First-principles data

1. a free-standing (001) film of 6 cation layers cut from antipolar orthorhombic (Pbca) HfO2, indexed on a 10.0 × 5.2 × 5.0 Å cell, at -3% biaxial strain, bare: r2SCAN on r2SCAN+rVV10 geometries (remark: not checked against measurements; it may have no barrier to the lower form; only metastable) surface energy (mean of both faces, relative to the equally strained crystal) 1.97 J/m², energy relative to the bulk monoclinic (P21/c) phase without strain 660.1 meV per cation, magnitude of the difference between its faces' vacuum levels 0.00 eV
2. a free-standing (100) film of 6 cation layers cut from antipolar orthorhombic (Pbca) Hf0.5Zr0.5O2, indexed on a 10.0 × 5.2 × 5.1 Å cell, Hf and Zr in alternate planes, at -1.5% biaxial strain, bare: r2SCAN+rVV10 (remark: not checked against measurements; it may have no barrier to the lower form; only metastable) surface energy (mean of both faces, relative to the equally strained crystal) 2.31 J/m², energy relative to the bulk monoclinic (P21/c) phase without strain 660.2 meV per cation, energy above the lowest structure found for this film 133 meV per cation, magnitude of the difference between its faces' vacuum levels 0.40 eV
3. unsupported (001) nanosheet comprising 6 cationic layers of antipolar Pbca-ZrO<sub>2</sub>, indexing cell 10.1 × 5.3 × 5.1 Å, biaxial strain: +3%, adsorbates: none: r2SCAN on r2SCAN+rVV10 geometries (remark: not checked against measurements; it may have no barrier to the lower form; only metastable) surface energy (mean of both faces, relative to the equally strained crystal) 1.56 J/m², energy relative to the bulk monoclinic (P21/c) phase without strain 572.2 meV per cation, magnitude of the difference between its faces' vacuum levels 0.01 eV